Calculated properties

We ran DFT-r2SCAN on the (10-10) face of HfMn2 (space group P63/mmc, No. 194) (top layer Mn, then 2 Hf) and found that its isotropic part of the surface stress tensor (positive for tension) is -0.1 N/m.
We ran DFT-r2SCAN on the (210) face of Ru4Al3B2 (space group P4/mmm, No. 123) (top layer a half-occupied layer of Ru2Al, then B) and found that its isotropic part of the surface stress tensor (positive for tension) is 0.9 N/m.
When the (110) face of LiRuIn2 (space group Fm-3m, No. 225) (top layer LiRuIn2, then LiRuIn2) is calculated with DFT-r2SCAN, the isotropic part of the surface stress tensor (positive for tension) is 1.4 N/m.
We ran DFT-r2SCAN on the (10-10) face of hexagonal perovskite Ba3MgIr2O9 (top layer a half-occupied layer of Ba2Mg2, then O) and found that its isotropic part of the surface stress tensor (positive for tension) is -0.3 N/m.
We ran DFT-r2SCAN on the (111) face of AuCu3-type YIn3 (space group Pm-3m, No. 221) (top layer YIn3, then YIn3) and found that its isotropic part of the surface stress tensor (positive for tension) is 2.0 N/m.
When the (110) face of Nd2CdGe2 (space group P4/mbm, No. 127) (top layer a half-occupied layer of Cd, then Nd) is calculated with DFT-r2SCAN, the isotropic part of the surface stress tensor (positive for tension) is 0.9 N/m.
We ran DFT-r2SCAN on the (10-1) face of YIrO4 (space group P21/c, No. 14) (top layer 2 O, then O) and found that its isotropic part of the surface stress tensor (positive for tension) is 0.7 N/m.
When the (100) surface of Ti5N2 (space group C2/c) (ending in half a plane of Ti over Ti and N) is calculated with DFT-r2SCAN, the isotropic part of the surface stress tensor (positive for tension) is 1.4 N/m.
When the (10-11) face of KBiSe2 (space group R-3m, No. 166) (top layer a half-occupied layer of Bi, then Se) is calculated with r²SCAN+rVV10, the isotropic part of the surface stress tensor (positive for tension) is 0.1 N/m.
We ran DFT-r2SCAN on the (-121) face of ScTi9N9 (space group P-1, No. 2) (top layer ScTi9N9, then ScTi9N9) and found that its isotropic part of the surface stress tensor (positive for tension) is 4.0 N/m.
We ran DFT-r2SCAN on the (11-20) face of Chevrel-phase YbMo6S8 (top layer a half-occupied layer of S, then a half-occupied layer of S and Mo) and found that its isotropic part of the surface stress tensor (positive for tension) is 1.0 N/m.
When the (103) face of TbRh2Si2 (space group I4/mmm, No. 139) (top layer Rh, then Si) is calculated with DFT-r2SCAN, the isotropic part of the surface stress tensor (positive for tension) is 0.1 N/m.
When the (10-11) face of BiInS2 (space group R-3m, No. 166) (top layer a half-occupied layer of Bi, then S) is calculated with r²SCAN+rVV10, the isotropic part of the surface stress tensor (positive for tension) is 0.8 N/m.
We ran DFT-r2SCAN on the (102) face of NiSi3P4 (space group I-42m, No. 121) (top layer NiSi3P4, then NiSi3P4) and found that its isotropic part of the surface stress tensor (positive for tension) is 0.9 N/m.
When the (110) surface of CrTa2O6 (space group P42/mnm) (ending in 3 O over Cr2Ta4O6) is calculated with DFT-r2SCAN, the isotropic part of the surface stress tensor (positive for tension) is 0.8 N/m.
When the (10-11) surface of CrAs (space group P63/mmc) (ending in half a plane of Cr over As) is calculated with DFT-r2SCAN, the isotropic part of the surface stress tensor (positive for tension) is 0.3 N/m.
We ran DFT-r2SCAN on the (0001) face of YAg2Zn3 (space group P6/mmm, No. 191) (top layer a half-occupied layer of Zn, then YAg2) and found that its isotropic part of the surface stress tensor (positive for tension) is 0.4 N/m.
We ran r²SCAN+rVV10 on the (001) face of Cu2MgGeTe4 (space group I-42m, No. 121) (top layer a half-occupied layer of Cu, then 2 Te) and found that its isotropic part of the surface stress tensor (positive for tension) is 0.1 N/m.
When the (110) face of Ni7Pt (space group Fm-3m, No. 225) (top layer a half-occupied layer of Ni, then Ni3Pt) is calculated with DFT-r2SCAN, the isotropic part of the surface stress tensor (positive for tension) is 2.3 N/m.
We ran DFT-r2SCAN on the (101) face of ZrIn3 (space group I4/mmm, No. 139) (top layer a half-occupied layer of In, then In, In and Zr) and found that its isotropic part of the surface stress tensor (positive for tension) is 2.3 N/m.
When the (001) face of Sr2Pt2Cd (space group Immm, No. 71) (top layer Sr, then Pt2Cd) is calculated with DFT-r2SCAN, the isotropic part of the surface stress tensor (positive for tension) is 1.7 N/m.
When the (010) surface of AgBi3S5 (space group C2/m) (ending in AgBi3S5 over AgBi3S5) is calculated with DFT-r2SCAN, the isotropic part of the surface stress tensor (positive for tension) is 0.1 N/m.
When the (010) face of hübnerite (MnWO4) (top layer 2 O, then Mn) is calculated with r²SCAN+U, the isotropic part of the surface stress tensor (positive for tension) is 1.2 N/m.
We ran r²SCAN+rVV10 on the (110) face of C12H12Cl4Cu2N6 (space group C2/c, No. 15) (top layer H, then H (out of CH2), N, H, CH (out of CH2), C and 2 C) and found that its isotropic part of the surface stress tensor (positive for tension) is 0.1 N/m.